Simulation summary

Crystal; Case; Method; Remark; Additional s electron count in the atom's sphere compared with its defect-free value
InGaZnO₄ in a low-density amorphous state at 5.53 g/cm³; "Ga atom (with a share of the trapped electrons; neighbours O at 1.87, 1.91 and 1.96 Å; nearest metal Zn at 2.61 Å; 1.46 Å from the defect) at an O vacancy (charge 0; the missing O was bonded to 1 In, 1 Ga and 1 Zn; nearest metals Ga at 1.5 Å, Zn at 1.7 Å, In at 2.1 Å, Ga at 2.8 Å and Ga at 3.3 Å)"; r2SCAN meta-GGA; a learned potential made the glass; 0.10